Computed values

Formula	Symmetry	Case	Functional	Result
TlCu2InCl6	R-3, #148	Ge atom occupying an In lattice site (Ge(In)), on 1 of 4 sublattice sites	r2SCAN	lattice parameter along the a axis 6.671 angstrom; cell length c 21.57 angstrom; average bond length at the dopant site (6 nearest neighbors) 2.580 angstrom; lattice volume change on a per-atom basis -0.019 %
KRb3Ge2I8	Amm2, #38	-	PET-MAD-S 1.6+D3(BJ) (machine-learned potential)	volume 43.4 Å³ per atom